Calculations on interstitial S in the subsurface of Al/Sc-terminated Al3Sc(111) (1.1 S/nm², most stable site at a depth of 2.15–4.3 Å) with r2SCAN+rVV10 on rescaled rev-vdW-DF2 geometries (remark: the same calculation in rev-vdW-DF2 missed its lab check on pure metals; metastable, as a structure with a displaced host atom lies over 1 eV lower) yield a sulfur absorption energy from H2S gas with release of H2 gas (positive = endothermic) of 1.62 eV and a relative energy vs. surface S of 3.91 eV.